DFT results

* AgCuHgPbS<sub>4</sub> (I-4): PET-OMAD-S (machine-learned potential) average volume per atom 23.1 A^3/atom
* Y3FeMg5 (P-62m): SevenNet-l3i5 (machine-learned potential) (remark: not the ground state; doubtful: it relaxed to a cell whose proportions differ from the given one's by over 8%) C<sub>44</sub> 24.82 GPa, ν (Hill average) 0.332, polycrystalline longitudinal sound velocity 4.495 km/s, isotropic aggregate V<sub>S</sub> 2.256 km/s, θ<sub>D</sub> from the mean sound velocity 260.8 K
* BaSr<sub>2</sub>CaS<sub>4</sub> (Cmmm), (001) biaxial strain, ε<sub>∥</sub> = -3%, ε<sub>⊥</sub> = 0: PBEsol+D3 directionally averaged hole effective mass (harmonic mean) 0.459 m_0, E<sub>strained</sub> − E<sub>unstrained</sub> 20.92 meV per atom, avg. in-plane stress (+ = tension) -4.563 GPa
* Ta<sub>3</sub>Pb (I-42m): HISS electronic density of states near the Fermi level (within about 0.4 eV) 0.422 states/eV per atom
* CaMg<sub>5</sub>AlGa (C2/c): r²SCAN a 9.443 Å, lattice parameter b 10.62 Å, lattice parameter c 8.341 Å, ρ<sub>calc</sub> 2.287 g/cc, mean NN distance 2.846 Å, β angle of the conventional unit cell 116.2 °
* Pb<sub>7</sub>S<sub>5</sub>Se<sub>2</sub> (R-3m), at a pressure of 2 GPa: r²SCAN volume strain ε<sub>V</sub> -3.251 %
* Sc<sub>3</sub>CoPb<sub>3</sub>Ge<sub>2</sub> (P-62m), lattice parameters set to Sc<sub>3</sub>CoGa<sub>3</sub>Ge<sub>2</sub> values: GGA-PBEsol computed electronic band gap 0.00 eV
* CoMn3 (P4/nmm): GGA-PBEsol (remark: doubtful) total magnetic moment per atom 0.02 μB/atom